A neutral W vacancy (site 2 of 2) in TaNbW2S8 (P3m1) (36-atom cell, from the pure elements) was studied in r2SCAN (remark: doubtful: it includes the strain energy of another functional's geometry), where its E_form equals 5.61 eV. Within WC, the neutral tin vacancy in Co3BSn (No. 221) (35-atom cell, from the pure elements) (remark: doubtful: it includes the strain energy of another functional's geometry) is found to have an E_form of 3.48 eV. A neutral interstitial hydrogen atom in La4RhO7 (No. 12) (36-atom cell, from the pure elements) was studied in r2SCAN+D3(BJ)-ATM (remark: doubtful: it includes the strain energy of another functional's geometry), where its E_form equals -0.68 eV. A neutral Si vacancy in Sr2RuRhSi2 (P-4m2) (24-atom cell, from the pure elements) was studied in PBEsol, where its E_form equals 3.53 eV. A neutral interstitial lithium atom in In4As3Sb (No. 25) (32-atom cell, from the pure elements) was studied in PBEsol (remark: doubtful: the k-mesh, or the interpolation on it, may be too coarse), where its E_form equals -0.65 eV. Within r2SCAN, the neutral iodine vacancy (site 1 of 2) in Sc7NiI12 (No. 148) (40-atom cell, from the pure elements) is found to have an E_form of 3.42 eV. The neutral zinc vacancy in CaZn4Al2 (No. 139) (28-atom cell, from the pure elements) was studied in PBEsol, where its E_form equals 0.25 eV. Within PBEsol, a neutral Bi-on-Sb antisite in Sc2SbBi (R-3m) (28-atom cell, from the pure elements) is found to have an E_form of 0.52 eV. Within MACE-MPA-0 (machine-learned potential), the neutral tantalum vacancy (site 2 of 2) in HfTa3C4 (No. 65) (32-atom cell, from the pure elements) is found to have an E_form of 5.09 eV. Within PET-OMat-S (machine-learned potential), neutral cobalt on the tin site in Zr6CoSn2 (No. 189) (27-atom cell, from the pure elements) is found to have an E_form of 1.63 eV. Within MACE-MPA-0 (machine-learned potential), a neutral Sn-on-Mg antisite (next to 7 Mg and 5 Sn) in Mg4Sn3 (Immm) (35-atom cell, Mg-rich) is found to have an E_form of 0.44 eV. Within HSE06, the neutral cesium vacancy (next to 2 H) in Cs4TeHI (No. 107) (35-atom cell, from the pure elements) (remark: doubtful: it includes the strain energy of another functional's geometry) is found to have an E_form of 2.52 eV.